Calculated properties

clean Si(001)-(2×1), reaction H2O(g) → OH* + H* (dissociative adsorption) at the two atoms of one dimer (bare Si and bare Si), 2.36 nm² supercell; r2SCAN+rVV10 (remark: not checked against measurements); adsorption energy before reaction (negative if bound) -0.94 eV; reaction energy (from the separated reactants to the product) -2.71 eV